Computed values

Crystal; Symmetry; System; Theory; Result
Ni5GaAs; No. 123; -; GGA-PBEsol; density of states within about 0.4 eV of the Fermi level 0.448 states/eV per atom
Cd3Hg2ZnTe6; Pm; neutral Hg vacancy (site 2 of 2), 24-atom cell; r2SCAN meta-GGA; "mean outward shift of the defect site's first shell of neighbours -0.192 Å; largest shift of a host atom 0.329 Å"